Computed values

| Crystal | Symmetry | System | Method | Remark | Result |
|---|---|---|---|---|---|
| hexagonal La₂O₃ | P-3m1, #164 | N_O-Hᵢ complex, charge +1, spin 1/2, on the O site with 6 La at a mean 2.73 Å, about C1 symmetry, nucleus: La with 6 O at 2.30 to 2.78 Å and 1 N at 2.78 Å, 2.78 Å from the atom with the most spin | DD-PBE0 on HSE06 geometries | this charge is never the stable one; the isotropic part lacks core polarization | isotropic ¹³⁹La hyperfine coupling a 13.0 MHz; axial ¹³⁹La hyperfine coupling b (A∥ = a + 2b) 19.9 MHz |
| CoFe | Pm-3m, #221 | (112)[-1-11] shear loading, all other σ_ij = 0 | PBEsol | - | stiffness of the softest long-wavelength acoustic wave (at 14% shear strain) 22.9 GPa |
| amorphous In-Ga-O with In:Ga = 1:2 | - | Ga atom (bonded to 5 O at 1.83 to 2.28 Å), no defects, quench #6 | r2SCAN with semicore states | such values missed their lab check; a learned potential made the glass | quadrupole coupling C_Q of ⁷¹Ga 16.7 MHz |
| gaseous InMe2(iPr) | - | name: isopropyldimethylindium | binary-encounter-Bethe (BEB) theory on G0W0 levels//ωB97X-D3(BJ) | not checked against measurements | electron-impact ionization rate coefficient (Maxwellian electrons, kT = 2 eV) 6.7e-16 m³/s; electron-impact ionization rate coefficient (Maxwellian electrons, kT = 3 eV) 4.9e-15 m³/s; electron-impact ionization rate coefficient (Maxwellian electrons, kT = 5 eV) 3e-14 m³/s; electron-impact ionization rate coefficient (Maxwellian electrons, kT = 10 eV) 1.5e-13 m³/s |
| amorphous In-Ga oxide (In:Ga = 1:5) | - | Ga atom (bonded to 4 O at 1.83 to 1.88 Å) (the lower in coupling of 2 such), defect-free, quenched sample 6 | r2SCAN with semicore states | such values missed their lab check; a learned potential made the glass | quadrupole coupling C_Q of ⁷¹Ga 14.1 MHz |
| outward H diffusion at Mo₃Si(110) (Si-terminated) | - | hydrogen at 1.5 atoms per nm², moving from its lowest energy minimum at depths of 2.15 to 4.3 Å to its lowest at depths up to 2.15 Å | BEEF-vdW on rescaled rev-vdW-DF2 geometries | not checked against measurements; not the effective barrier, as the route passes a lower minimum that would trap the atom | energy of the saddle point relative to the starting site (without zero-point energy) 0.39 eV |
| TiRuP | P-62m, #189 | - | r2SCAN + SOC | not checked against measurements; the lattice has imaginary phonons at 295 K in one or more functionals | ballistic conductance per area (across the (0001) plane) 0.726 ×10¹⁵ S/m²; ballistic conductance per area (across the (10-10) plane) 0.314 ×10¹⁵ S/m²; ballistic conductance per area (across the (11-20) plane) 0.311 ×10¹⁵ S/m²; ballistic conductance per area (across the (10-11) plane) 0.637 ×10¹⁵ S/m²; ballistic conductance per area (mean over all planes) 0.488 ×10¹⁵ S/m² |
| chlorinated α-Al₂O₃(0001) surface holding 5.1 bridging OH and 5.1 terminal Cl per nm² | - | surface Cl atom (bonded to Al, and to Hf of the adsorbate; accepting an H bond from O; 0.2 Å below the adsorbate-free surface's top heavy atom) beside the adsorbed product of the step O-H* + Hf(NEtMe)4 → O-Hf(NEtMe)3* + HNEtMe, surface concentration Γ = 0.73 nm⁻² | r2SCAN ΔSCF on r2SCAN+rVV10 geometries | its lab check passed, but had no case like this; the product may have lower forms | core-level Cl 2p3/2 binding energy (from the vacuum level of the adsorbate-free surface, calibrated to one measured line) 205.55 eV |
| dissociation step Zn(C₂H₅)₂(ad) → Zn(C₂H₅)(ad) + C₂H₅(ad) on Mo(110) precovered with 3.6 × 10¹⁴ C₂H₅/cm² | - | 1.12 nm² surface supercell | harmonic transition-state theory on r2SCAN+rVV10//rev-vdW-DF2 | the same calculation in rev-vdW-DF2 missed its lab check on clean surfaces' barriers; the layer rearranges into a higher form than its reference, and a lower one may exist; an adsorbed state may be short-lived; may be too fast, as any rise to the separated fragments isn't counted | log10 of the forward rate constant in s⁻¹ (200 °C) 12.1; log10 of the forward rate constant in s⁻¹ (300 °C) 12.3; log10 of the forward rate constant in s⁻¹ (400 °C) 12.5 |
| Si4O5N2 on Si(001) | - | Si atom (bonded to 1 H at 1.48 Å, 1 N at 1.71 Å and 2 Si at 2.32 to 2.33 Å; bonded to the added H; 1.3 Å into the Si from the interface) at interstitial H (charge +1; 0.1 Å into the Si from the interface) in a stack | r2SCAN ΔSCF on HSE06 geometries | atoms' shifts narrowly missed their lab check; one small model of the interface; includes a wider rearrangement of the stack; atoms move off their sites; the frozen core made Si's shifts 12% too large in test molecules | core-level Si 2p binding-energy shift (relative to the same atom without the defect) -0.63 eV |
| Si–Si bond rupture in aqueous medium with HF as the etching species (silicon represented by the cluster SiF₃–SiH₂OH) | - | with 3 extra explicit water molecules and 1 M etchant, via an associative route | DLPNO-CCSD(T)/CBS//B3LYP-D4 plus ωB97M-V/SMD solvation | this method missed its lab check | Gibbs energy barrier at 25 °C (largest rise from the reactants or any minimum reached first, even off the path) 96.8 kJ/mol; log10 of the Eyring rate per bond in s⁻¹ (25 °C, 1 mol/L of etchant) -4.2 |
| α-cristobalite SiO₂ (101) with silanol number α_OH = 4.9 nm⁻² (single silanols) | - | Ru atom (in C5H5O3Ru; bonded to 3 C, and to 2 O of the surface) of the adsorbed product of the step O-Ru(C5H5)* + O3 → O-Ru(C5H5O3)* (earlier: RuCp2 binds at O-H and loses Cp as CpH), surface concentration Γ = 0.61 nm⁻² | HSE06 ΔSCF on r2SCAN+rVV10 geometries | not checked against measurements; the product may have lower forms; about the mean of a spin-split line; less sure for a transition metal in a compound | core-level Ru 3d5/2 binding-energy shift (relative to Ru bonded to 10 C in gaseous RuCp2) 1.48 eV |